rev-vdW-DF2 gives the reaction Al(CH3CH(CH2)CH3)2* → Al(CH3CH(CH2)CH3)* + CH3CH(CH2)CH3* on Al/Cu-terminated η2-CuAl(001) (axes b < c < a) a Al-C distance in the transition state (breaking bond) of 3.52 Å, a magnitude of the transition state's imaginary frequency (rigid slab) of 20 cm-1 and a zero-point correction to the forward barrier of -0.03 eV.